Simulation summary

* gas-phase DEA channel Ta(NH2)4 + e⁻ → Ta(NH2)3⁻ + NH2: PBE0-D3(BJ)//ωB97X-D3(BJ) (remark: not checked against measurements) thermodynamic threshold energy at 0 K 3.96 eV
* the gas-phase dissociative electron attachment e⁻ + Al(EtCp) → Al⁻ + EtCp: B2GP-PLYP-D3(BJ)//ωB97X-D3(BJ) (remark: not checked against measurements) thermodynamic threshold energy at 0 K 3.63 eV
* ZnCl2⁻ + CO⁺ ion-pair channel of gas-phase ZnCl2(CO) under electron impact: CCSD(T)//ωB97X-D3(BJ) (remark: not checked against measurements) thermodynamic threshold energy at 0 K 13.16 eV
* gas-phase dissociative electron attachment e⁻ + ZrMeCl → ZrMe⁻ + Cl: PBE0-D3(BJ)//ωB97X-D3(BJ) (remark: not checked against measurements; a ground state's spin is unsure) thermodynamic threshold energy at 0 K 4.60 eV
* gas-phase DI process e⁻ + Ga(NCO)3 → 2e⁻ + Ga(NCO)2⁺ + NCO: B2GP-PLYP-D3(BJ)//ωB97X-D3(BJ) (remark: not checked against measurements) thermodynamic threshold energy at 0 K 12.34 eV
* the gas-phase dissociative ionization e⁻ + GaMe2(NSi2H6) → GaMe2⁺ + NSi2H6 + 2 e⁻: B2GP-PLYP-D3(BJ)//ωB97X-D3(BJ) (remark: not checked against measurements) thermodynamic threshold energy at 0 K 10.30 eV
* gas-phase dissociative electron attachment e⁻ + CF2CFCF2 → CF2=C=CF2⁻ + F, parent molecule: pentafluoroallyl radical: ωB97M-V//ωB97X-D3(BJ) (remark: not checked against measurements) thermodynamic threshold energy at 0 K 2.16 eV
* reaction SO(OH)2(g) + e⁻ → S(OH)2(g) + O⁻(g), parent molecule: sulfurous acid: PBE0-D3(BJ)//ωB97X-D3(BJ) (remark: not checked against measurements) thermodynamic threshold energy at 0 K 3.55 eV
* gas-phase ion-pair formation e⁻ + Hf(NMe2)(OH)3 → Hf(NMe2)(OH)2⁺ + OH⁻ + e⁻: PBE0-D3(BJ)//ωB97X-D3(BJ) (remark: not checked against measurements) thermodynamic threshold energy at 0 K 9.84 eV
* gas-phase dissociative ionization e⁻ + GeMe(NH2)2 → GeMe(NH2)⁺ + NH2 + 2 e⁻: PBE0-D3(BJ)//ωB97X-D3(BJ) (remark: not checked against measurements) thermodynamic threshold energy at 0 K 9.98 eV
* reaction SnH2(PH3)(g) + e⁻ → SnH(PH3)(g) + H⁻(g): r2SCAN-D4//ωB97X-D3(BJ) (remark: not checked against measurements) thermodynamic threshold energy at 0 K 1.90 eV
* gas-phase dissociative electron attachment e⁻ + IrCp(CO)(CNMe) → IrCp(CO) + CNMe⁻ (as loosely held pieces), CNMe: methyl isocyanide: ωB97M-V//ωB97X-D3(BJ) (remark: not checked against measurements; a ground state's spin is unsure) thermodynamic threshold energy at 0 K 3.09 eV